Crystal	Symmetry	Case	Functional	Remark	Adsorption energy of NH3 at a cation site [eV]
orthorhombic CaVO3	Pnma	(010) surface, on: cation	r2SCAN+U	-	-0.55
Zr3GeO8	I-42m	(001) surface	r2SCAN	-	-1.18
double perovskite Ca2CrTaO6 (001)	-	on: cation	r2SCAN+U	-	-1.26
CaMnTi2O6 (10-11)	R3	on: cation	r2SCAN+U	-	-1.36
Ag2CdSiO4 (100)	I-4	-	r2SCAN	-	-1.09
PbMgCdO4 (121)	Imma	on: cation	r2SCAN	with the NH3 split	-1.91
HgGaAlO4 (110)	Imma	-	r2SCAN	-	-0.89
lanthanum stannate (001)	P-1	-	r2SCAN	with the NH3 split	-1.63